First-principles data

1. clean Pt(111), full inhibitor layer of acetylacetone (enol) (bound by Hacac → C5H7O2* + ½ H2), 1.67 nm² supercell, coverage of 2.4 molecules/nm²: r2SCAN+rVV10 (remark: the first product reacted further) mean surface-adsorbate C-Pt bond length 2.14 Å, mean fragment charge (Bader) for the largest adsorbed piece of a molecule 0.04 e, Δμ_z of the cell relative to the uninhibited surface, with z along the outward normal and positive meaning positive end outward 1.54 e Å